DFT results

| Crystal | Symmetry | Method | θ$_D$ from elastic constants [K] |
|---|---|---|---|
| Ga$_2$Cs$_2$Br$_3$Cl$_3$ | #1 | DFT (PBEsol) | 91.16 |
| Ti$_4$NO | #10 | r2SCAN meta-GGA | 729.3 |
| CaSr$_2$O$_3$ | #164 | DFT (PBEsol) | 489.3 |
| TiSiC$_2$ | #186 | DFT (PBEsol) | 679.5 |
| Cd$_2$Mg$_2$Se$_2$TeS | #1 | SevenNet-0+D3(BJ) (machine-learned potential) | 187.0 |
| InZnZrHf | #99 | DFT (PBEsol) | 279.9 |
| In2GaAlAs4 | P-4m2 | DFT (PBEsol) | 284.7 |
| Mg2CdZnSe4 | I-42m | HSE06 hybrid DFT | 238.7 |
| CuNiMo | #107 | HSE06 hybrid DFT | 439.8 |
| ZnLiAs | #129 | DFT (PBEsol) | 272.9 |
| VScO$_4$ | #63 | DFT (PBEsol) | 525.3 |
| ordered Mg$_{0.2}$Cd$_{0.8}$Te | #119 | r2SCAN meta-GGA | 166.5 |
| Zr2TiAu | P4/mmm | DFT (PBEsol) | 265.2 |
| Sc$_2$Te | #164 | DFT (PBEsol) | 261.8 |
| Sn$_2$RbCsO$_3$ | #166 | DFT-LDA | 244.7 |
| Hf4N3O | Cmmm | DFT (PBEsol) | 446.3 |